We ran an independent-particle absorption spectrum (r2SCAN, shifted to HSE06's gap) on Tl4CdNb2O8 (space group P-1) and found that its calculated offset of the absorption edge above E_g is 0.14 eV, its birefringence at 589 nm is 0.027 and its RI at 589 nm is 2.18. When K6(XeO6)(O2) (space group P-1) is calculated with an independent-particle absorption spectrum (r2SCAN, shifted to G0W0's gap), the calculated offset of the absorption edge above E_g is 0.14 eV, the birefringence at 589 nm is 0.049 and the RI at 589 nm is 1.60. When Cu12Ti4SiO16 (space group I23) is calculated with an independent-particle absorption spectrum (r2SCAN, shifted to HSE06's gap), the calculated offset of the absorption edge above E_g is 0.27 eV, the birefringence at 589 nm is 0.000 and the RI at 589 nm is 1.92. We ran an independent-particle absorption spectrum (r2SCAN, shifted to HSE06's gap) on AlAs3Te6 (space group Cm) (gap: HSE06, wavelength: 2000, thickness: 500) and found that its calculated offset of the absorption edge above E_g is 0.40 eV, its RI at 2000 nm is 4.87 and its birefringence at 2000 nm is 1.238. We ran an independent-particle absorption spectrum (r2SCAN+rVV10, shifted to HSE06's gap) on Cu2CdSiTeSe3 (space group Cm) and found that its calculated offset of the absorption edge above E_g is 0.06 eV, its birefringence at 589 nm is 0.122 and its RI at 589 nm is 3.18. When Cs3Ti2O2Br7 (space group Cmcm) is calculated with an independent-particle absorption spectrum (r2SCAN, shifted to HSE06's gap), the calculated offset of the absorption edge above E_g is 0.11 eV, the birefringence at 589 nm is 0.107 and the RI at 589 nm is 1.91. When InTe (space group R3m) is calculated with an independent-particle absorption spectrum (r2SCAN+rVV10, shifted to HSE06's gap), the calculated offset of the absorption edge above E_g is 0.25 eV, the birefringence at 589 nm is 0.078 and the RI at 589 nm is 3.48. We ran an independent-particle absorption spectrum (r2SCAN, shifted to HSE06's gap) on Ga2GeTe (space group I-42d) (gap: HSE06, wavelength: 1550, thickness: 500) and found that its calculated offset of the absorption edge above E_g is 0.10 eV, its RI at 1550 nm is 3.64 and its birefringence at 1550 nm is 0.031. We ran an independent-particle absorption spectrum (r2SCAN, shifted to HSE06's gap) on CuSbTeSe (space group P3m1) and found that its calculated offset of the absorption edge above E_g is 0.14 eV, its birefringence at 589 nm is 1.015 and its RI at 589 nm is 4.11. We ran an independent-particle absorption spectrum (r2SCAN, shifted to G0W0's gap) on ZrMo6S8 (space group P1) (gap: G0W0, wavelength: 589, thickness: 100) and found that its calculated offset of the absorption edge above E_g is 0.16 eV, its RI at 589 nm is 4.25 and its birefringence at 589 nm is 0.639. When FeMoO4 (space group P-1) (gap: own, wavelength: 633, thickness: 200) is calculated with r2SCAN+U, the calculated offset of the absorption edge above E_g is 0.12 eV, the calculated Kane energy parameter of the lowest vertical band-to-band transition is 0.04 eV, the RI at 633 nm is 2.76 and the birefringence at 633 nm is 0.487. We ran an independent-particle absorption spectrum (r2SCAN, shifted to HSE06's gap) on SiC (space group P6222) (gap: HSE06, wavelength: 589, thickness: 500) and found that its calculated offset of the absorption edge above E_g is 2.38 eV, its RI at 589 nm is 3.18 and its birefringence at 589 nm is 0.013. Experimentally, SiC (hexagonal (synthetic moissanite), P63mc) has a size of the birefringence of 0.043 (single crystal, at 589 nm). Experimentally, SiC (phase not stated) has a refractive index of 2.64 (at 632 nm). When NaMgGeTe3 (space group P-31m) (gap: HSE06, wavelength: 248, thickness: 500) is calculated with an independent-particle absorption spectrum (r2SCAN, shifted to HSE06's gap), the calculated offset of the absorption edge above E_g is 0.31 eV, the RI at 248 nm is 2.84 and the birefringence at 248 nm is 0.467. We ran an independent-particle absorption spectrum (r2SCAN, shifted to G0W0's gap) on Mg6TaO8 (space group Cmme) (gap: G0W0, wavelength: 589, thickness: 500) and found that its calculated offset of the absorption edge above E_g is 0.34 eV, its RI at 589 nm is 1.86 and its birefringence at 589 nm is 0.261. We ran an independent-particle absorption spectrum (r2SCAN, shifted to HSE06's gap) on SiO2 (space group C2/m) (gap: HSE06, wavelength: 589, thickness: 500) and found that its calculated offset of the absorption edge above E_g is 0.61 eV, its RI at 589 nm is 1.56 and its birefringence at 589 nm is 0.078. Experiment gives SiO2 (amorphous) a refractive index of 1.45 (infrared). Experiment gives SiO2 (α-quartz, P3121) a size of the birefringence of 0.0092 (single crystal, at 550 nm). When LaPSe4 (space group I41/acd) is calculated with an independent-particle absorption spectrum (r2SCAN, shifted to HSE06's gap), the calculated offset of the absorption edge above E_g is 0.02 eV.